Simulation summary

ZnHgMg2Se4 (R3m)
functional: r2SCAN
effective mass of electrons: 0.12 m0

CdPb4S3Se2 (I4mm)
functional: optB88-vdW
remark: doubtful: the gap is so narrow that the bands may be inverted
effective mass of electrons: 0.19 m0

ZnSiN2 (zinc silicon nitride) (I-42d)
functional: PBEsol
effective mass of electrons: 0.35 m0

Mo2WSTe5 (Cm)
functional: rVV10
effective mass of electrons: 0.65 m0

KGaGeSe2S2 (C2)
functional: r²SCAN+D3(BJ)
remark: doubtful
effective mass of electrons: 1.11 m0

Sn2BaTe3 (P-3m1)
functional: TM
effective mass of electrons: 0.19 m0

Pb2MgS2Se (I4/mmm)
functional: PBEsol
remark: doubtful
effective mass of electrons: 0.24 m0

Ca2AsF (Pmmn)
functional: r2SCAN
effective mass of electrons: 0.32 m0

Mg2Bi3As (C2)
functional: r2SCAN
effective mass of electrons: 0.08 m0

YAlSbAsO8 (I-4m2)
functional: r²SCAN+D3(BJ)-ATM+SOC
effective mass of electrons: 0.40 m0

Zn2Pb2MgS5 (R3m)
functional: PBEsol
effective mass of electrons: 0.25 m0

Zn2Cd4Se5Te (Cm)
functional: BLYP+D3(BJ)
effective mass of electrons: 0.07 m0

Zn4Te3Se (Amm2)
functional: PBEsol
effective mass of electrons: 0.11 m0

ordered AlP0.8As0.2 (Imm2)
functional: vdW-DF3-opt2
remark: doubtful
effective mass of electrons: 0.32 m0

Li2RbPSe3S (Cm)
functional: r2SCAN
effective mass of electrons: 0.62 m0

Cs4SiCN4 (C2/m)
functional: PBEsol
effective mass of electrons: 0.59 m0

RbInSbH (P3m1)
functional: WC
effective mass of electrons: 0.06 m0

TlCaSeBr (R3m)
functional: r²SCAN+rVV10
effective mass of electrons: 1.14 m0

HfOHI (R-3m)
functional: rVV10
effective mass of electrons: 0.86 m0

CaBa2Se3 (P-3m1)
functional: r2SCAN
effective mass of electrons: 0.42 m0

Mg2Cd3Se3Te2 (R3m)
functional: r²SCAN+SOC
effective mass of electrons: 0.13 m0

Sc2Sr2O5 (C2/m)
functional: r2SCAN
effective mass of electrons: 0.91 m0

Zn4SSe2Te (Pmm2)
functional: optB86b-vdW
effective mass of electrons: 0.10 m0

Li7O2Cl3 (I4/mmm)
functional: PBEsol
effective mass of electrons: 0.55 m0

ordered Cd0.4Zn0.6Te (I-4m2)
functional: r2SCAN
effective mass of electrons: 0.10 m0

NaRbO (R-3m)
functional: PBEsol
remark: doubtful: it relaxed to a cell whose proportions differ from the given one's by over 8%
effective mass of electrons: 0.33 m0

SnSrTe2 (R-3m)
functional: PBEsol
effective mass of electrons: 0.18 m0

PdCs2Se2 (Immm)
functional: mBEEF
effective mass of electrons: 1.04 m0

ZnBeSi2As4 (I-4)
functional: HSE06
remark: doubtful
effective mass of electrons: 0.39 m0

Mg2Bi2S4IBr (Cm)
functional: HSE06
effective mass of electrons: 0.39 m0

NaRhS2 (R-3m)
functional: r²SCAN+D3(BJ)-ATM
effective mass of electrons: 0.40 m0

Ca2BN2H (R-3m)
functional: r2SCAN
effective mass of electrons: 1.49 m0